Crystal, Symmetry, System, Functional, Lowest zone-centre optic mode frequency (negative when imaginary) [cm⁻¹]
Ag1 As1 Cl1 In1, P3m1, -, GGA-PBEsol, 23.93
TiTaIr4, F-43m, -, MACE-MPA-0 (machine-learned potential), -90.64
C1 In2 S1, P3m1, "(0001) in-plane biaxial strain of +2%, no out-of-plane cell relaxation", MACE-MPA-0 (machine-learned potential), 48.67
C1 In2 N1, P4/mmm, -, GGA-PBE, 111.8
ordered IrIn₁.₂₅Ga₀.₇₅, P4̄3m, -, MACE-MPA-0 (machine-learned potential), 42.55
ordered Hg₀.₅Zn₀.₅Te, P4̄m2, uniaxially strained by -3% along [001], GGA-PBE, 29.79
In2AsSb, P3m1, at 1.5 GPa, AM05, 31.34
ordered CdS₀.₅Te₀.₅, P4̄m2, -, LAK, 62.69